cubic ZnS, (V_{S} + Hᵢ) complex, lowest-energy configuration for each charge state
functional: DFT (r2SCAN)
remark: not checked against measurements
relaxation volume at charge +1, Fermi level at the top of the valence band: 2.0 Å3
relaxation volume (charge state +1, electron reservoir at the CBM): 11.3 Å3
minimum dE_f/dε over defect orientations for biaxial tensile strain in the (001) plane, q = +1, E_F at the VBM: -25 meV/%
maximum dE_f/dε over defect orientations for biaxial tensile strain in the (001) plane, q = +1, E_F at the VBM: 27 meV/%
minimum ∂E_form/∂ε over orientations, uniaxial tension along [110] with lateral relaxation, charge state +1, Fermi level at E_v: -18 meV/%
upper limit over orientations of the formation energy vs. tensile strain slope, uniaxial stress along [110], charge +1, Fermi energy at the valence band edge: 45 meV/%

cubic MgO (No. 225), (N_{O} + V_{O}) complex, in the lowest-energy configuration along its migration path
functional: DFT (r2SCAN)
remark: a rival form or path lies close; not checked against measurements
relaxation volume at charge +1, Fermi level at the top of the valence band: 7.5 Å3
relaxation volume (charge state +1, electron reservoir at the CBM): 17.3 Å3

cubic CoSi (No. 198), Ni_{Co} center
functional: DFT (r2SCAN)
Ω_rel (supercell size: 216 sites): 0.7 Å3
minimum interatomic distance between the defect atom and Si: 2.32 Å
QTAIM charge of the Ni defect atom: -0.42 e

hexagonal La₂O₃, Oᵢ center, lowest-energy configuration for each charge state
functional: hybrid DFT (HSE06)
remark: not checked against measurements
relaxation volume at charge -2, Fermi level at the top of the valence band: 10.9 Å3
relaxation volume (charge state -2, electron reservoir at the CBM): 9.2 Å3
dE_f/dε_∥ ((001) biaxial strain, tension positive, charge state -2, E_F = E_VBM): -179 meV/%
dE_f/dε (uniaxial stress ∥ [100], tensile ε > 0, q = -2, E_F = E_VBM): -30 meV/%